Crystal	Symmetry	System	Functional	Remark	Result
isolated neutral Mg–Si atom pair	-	vs. Ecm, classical scattering on the repulsive part of V(r), lowest state found	scalar-relativistic r2SCAN	not checked against measurements	transport cross section at 100 eV 2.54 Å²; transport cross section at 300 eV 1.38 Å²; transport cross section at 1000 eV 0.604 Å²; transport cross section at 3000 eV 0.238 Å²
O site occupied by H in a stack of amorphous SiO2 between two TaN(001) contacts with an extra 4.0 O per nm²	-	mixed Si/Ta site (1 Si, 1 Ta), 2.6 Å from the electrode's outermost plane at interface 1, 8.0×10¹³ cm⁻²	HSE06	one site in one model; only its sign was checked against measurements	ΔΦe, positive for increasing effective work function -0.23 eV
amorphous Al2O3 with 7.2 OH per nm²	-	(diethylamino)trimethylsilane adsorbed, 1.11 nm² cell	transition-state theory on HSE06-D3(BJ)//r2SCAN+rVV10	not checked against measurements; one patch of a glass that a learned potential made; the slab has a lower form	Arrhenius Ea for molecular desorption at 250 °C 1.09 eV; log10 of the molecular desorption rate constant in s⁻¹ at 150 °C 5.9; log10 of the molecular desorption rate constant in s⁻¹ at 250 °C 8.4; log10 of the molecular desorption rate constant in s⁻¹ at 350 °C 10.1; log10 of the molecular desorption rate constant in s⁻¹ at 450 °C 11.3
a-SiO2 slab with 4.1 surface OH per nm²	-	reaction O-H* + HfCpCl3 → O-Hf(C5H5)Cl2* + HCl (HfCpCl3 = trichloro(cyclopentadienyl)hafnium) at a full inhibitor layer of (dimethylamino)trimethylsilane (bound by SiMe3(NMe2) + H* → SiC3H9* + C2H7N; 2.8 per nm²), 1.45 nm² surface unit cell	optB88-vdW//r2SCAN+rVV10	not checked against measurements; one patch of a glass that a learned potential made; the slab has a lower form	TS energy relative to separated reactants 1.41 eV; activation energy Ea referenced to the adsorbed state 2.17 eV; change in transition-state energy due to the inhibitor (inhibited − uninhibited, most favorable site on each) 1.95 eV; energy change of reaction from isolated reactants to adsorbed products 0.98 eV; ΔE, separated reactants → separated products 0.79 eV
O_i in a-In-Ga-O (In:Ga = 1:1)	-	site-averaged	r2SCAN	a learned potential made the glass; not checked against measurements, and a related check on crystals missed; the RPA puts such levels lower in energy	transition level ε(0/2-) measured down from the CBM 0.82 eV
the fcc Rh(111) / 4 atomic planes of W2N (fcc metal with ordered N in half of its octahedral holes)(001) / fcc Rh(111) junction	-	listed from the bottom up, matched at 15:5:15 surface cells, strained by up to 2%, each crystal's close-packed rows turned from the last one's by 4° then 4°, the two leads aligned	r2SCAN	this method missed its lab check; an idealized interface; a layer is distorted or partly rebuilt; it has moments that may be an artifact; a lower structure may exist	Wa of the upper Rh/W2N interface 4.13 J/m^2
gas-phase reaction Hf(CF3)Cl3 → Hf(CF3)Cl2 + Cl	-	-	ωB97M(2)//PBE0-D3(BJ)	not checked against measurements; a species has a lower, rearranged form	enthalpy of bond dissociation at 298 K 521.1 kJ/mol
gas-phase ligand-exchange reaction NbF5 + TiCl4 → NbClF4 + TiCl3F	-	-	ωB97X-D3(BJ)	-	d(Nb–Cl) of the new bond in the first product 2.25 Å; Mayer bond order of the new Nb-Cl bond in the first product 1.12; Nb Hirshfeld charge (first product) 1.06 e; interatomic distance R(Ti-F) of the newly created bond in the second product 1.73 Å; Ti–F Mayer bond order in the second product (new bond) 1.03; charge on the titanium centre in the second product by Hirshfeld partitioning 0.52 e
NiAl	#221	randomly distributed C interstitials, 11.8 defects/100 lattice sites, MLIP-chosen starting site	r2SCAN on PBEsol geometries	the interstitials may not be on their most stable site; many interstitials left their starting site; many defects may have changed form on relaxing; a cell changed shape, which a film might not allow	density of states at the Fermi level 0.35 states/(eV atom)
bare rutile SnO2(110)	-	reaction HfCl4 → HfCl3* + Cl* (dissociative adsorption), 1.29 nm² cell	RPBE//r2SCAN+rVV10	r2SCAN+rVV10 missed its lab check on barriers; sensitive to the slab's thickness; the saddle may be that of another motion	Ea (relative to the adsorbed state) 0.11 eV; transition state energy with respect to the isolated reactants -0.86 eV; reverse activation barrier Ea(rev) 0.77 eV
non-crystalline Ga-Zn oxide of metal composition Ga:Zn = 1:1	-	O atom (bonded to 2 Ga and 1 Zn; to 1 Ga and 2 Zn without the defect; 2.02 Å from the defect) at an O vacancy holding one H (charge +1; as H on metal; the missing O was bonded to 2 Ga and 1 Zn; nearest metals Zn at 1.9 Å, Ga at 2.1 Å, Ga at 2.2 Å, Ga at 3.2 Å and Zn at 3.2 Å)	r2SCAN	not checked against measurements; a learned potential made the glass; without the cell's charged background, about 0.2 eV higher per unit of positive charge; with the core hole its sign may differ	O 1s XPS binding energy shift (initial-state approximation) referenced to the mean of all O sites in the defect-free film -0.06 eV; initial-state contribution to the O 1s binding energy shift, referenced to the same atom with no defect present 0.72 eV
clean Si(001)-2x1	-	reaction SiH2(g) → SiH2* (addition to dangling bonds; the Si atom bridges the two sites) at neighbouring atoms of two dimers in one row (bare Si and bare Si), surface cell area 2.36 nm²	HSE06-D3(BJ)//r2SCAN+rVV10	not checked against measurements; a state with two lone dangling bonds may have a lower, spin-polarized form; a structure isn't fully relaxed	product energy referenced to the separated reactants -3.61 eV
Cl atom adsorbed on IrSi(011), Si-terminated, in the setting with b < a < c	-	-	detailed balance with unit sticking on r2SCAN+rVV10//rev-vdW-DF2	the same calculation in rev-vdW-DF2 missed its lab check on binding energies	log10 k_des (s⁻¹) at 200 °C -25.9; log10 k_des (s⁻¹) at 300 °C -18.9; log10 k_des (s⁻¹) at 400 °C -14.0
gas-phase reaction Sc(SiMe3)Cl2 → ScCl2 + SiMe3	-	-	ωB97M-V//PBE0-D3(BJ)	not checked against measurements	enthalpy of bond dissociation at 298 K 213.5 kJ/mol; Gibbs free energy change of the reaction at 298 K and 1 bar 168 kJ/mol; Gibbs free energy change of the reaction at 500 K and 1 bar 134 kJ/mol; Gibbs free energy change of the reaction at 700 K and 1 bar 101 kJ/mol
Si dangling bond (backed by two Si and one O) with As in place of the Si near the interface of HfO2/SiO2 on Si(001)	-	top interface SiO2/Si(001), no. 1, 0.6 Å on the Si side	HSE06	one site in one model	net spin magnetic moment in charge state -2 0.00 Bohr magnetons; distance from the As atom to its nearest bonded neighbor, Si, in the -2 charge state 2.317 Å; IAO charge of the As atom, charge state -2 -0.41 e
monoclinic ZrO2	-	Cl-for-O substitution, substitutional on Wyckoff letter e (multiplicity 4), CN(Zr) = 3, CN(O) = 1, overall mean neighbour distance 2.21 Å	DD-RSH-CAM	a lower state may be missing; a further charge may be stable; this method missed its lab check	maximum stable charge state 1 e; q_min (lowest stable charge state) -1 e
β-Si3N4(0001) with 6.0 NH2 and 6.0 NH per nm²	-	F atom (bonded to C; 2.2 Å above the adsorbate-free surface's top heavy atom; one of 3 alike) of intact adsorbed hexafluoroacetylacetone (enol), coverage 0.67 per nm²	r2SCAN ΔSCF on r2SCAN+rVV10 geometries	not checked against measurements; at best metastable, as a reacted form is lower	shift in fluorine 1s binding energy from that of fluorine bonded to carbon in Hhfac vapor at 1.35 Å from the neighboring heavy atom -3.16 eV; initial-state part of the F 1s shift (relative to F bonded to C in gaseous Hhfac, 1.35 Å from its heavy neighbour) -2.16 eV; final-state (screening) part of the F 1s shift (relative to F bonded to C in gaseous Hhfac, 1.35 Å from its heavy neighbour) -1.00 eV
amorphous InGaZnO_x (In/Ga/Zn molar ratio 3/1/1)	-	O atom (bonded to 2 In and 2 Zn; 2.58 Å from the defect) at an O vacancy (charge +2; the missing O was bonded to 2 In and 2 Zn; nearest metals Zn at 2.2 Å, In at 2.4 Å, In at 2.5 Å, Zn at 2.7 Å and Ga at 3.4 Å)	r2SCAN	not checked against measurements; a learned potential made the glass; without the cell's charged background, about 0.2 eV higher per unit of positive charge; with the core hole its sign may differ	O 1s XPS binding energy shift (initial-state approximation) referenced to the mean of all O sites in the defect-free film 0.64 eV; initial-state contribution to the O 1s binding energy shift, referenced to the same atom with no defect present 0.18 eV
the gas-phase dissociative ionization e⁻ + SnH3(vinyl) → SnH2(vinyl) + H⁺ + 2 e⁻	-	-	ωB97M-V//ωB97X-D3(BJ)	not checked against measurements	thermochemical threshold at 0 K 16.64 eV
gas-phase reaction Sr(OAc)2 → Sr(OAc) + OAc	-	-	a collision-limit estimate on PBE0-D3(BJ)	not checked against measurements	maximum possible log10 k∞ at 200 °C, k∞ in s⁻¹ -36.8; maximum possible log10 k∞ at 300 °C, k∞ in s⁻¹ -27.0; maximum possible log10 k∞ at 400 °C, k∞ in s⁻¹ -20.1
Mn substituting for Ru at the Σ5 (310)[001] symmetric tilt grain boundary in CsCl-type RuAl	-	3.55 solute atoms per nm²	r2SCAN	-	shortest manganese-aluminum distance 2.50 Å; shortest manganese-ruthenium distance 2.51 Å; minimum Mn-Mn distance 2.98 Å; net Bader charge of the Mn solute atom 0.45 e; additional expansion perpendicular to the boundary plane vs. the clean boundary 0.03 Å; Mn dopant magnetic moment 3.78 Bohr magnetons
SiF adsorbed on Si-terminated Mo5Si3(110)	-	-	RPBE//rev-vdW-DF2	the same calculation in rev-vdW-DF2 missed its lab check	formation energy taking HF(g), SiH4(g) and H2(g) as reference states -1.20 eV
orthorhombic GeSe	-	Sn-for-Se substitution, using elemental reference phases for the atomic chemical potentials	rev-vdW-DF2 with HSE06 band edges	not checked against measurements	formation energy for EF in the middle of the band gap 1.88 eV; q minimizing the formation energy E_f(q) at EF = Eg/2 above the VBM 0.00 e
clean W(110)	-	surface W atom (bonded to 10 W, and to 2 C of the adsorbate; level with the adsorbate-free surface's top heavy atom) beside the adsorbed product of the step W(CO)6 → W(CO)5* + CO*, adsorption density 0.88 nm⁻²	RPBE ΔSCF on r2SCAN+rVV10 geometries	its lab check passed, but had no case like this; the product may have lower forms	W 4f7/2 XPS peak position on a Fermi-referenced binding-energy scale calibrated with one measured line 31.06 eV; tungsten 4f7/2 core-electron binding energy shift (ΔCEBE) from the same level in the substrate -0.33 eV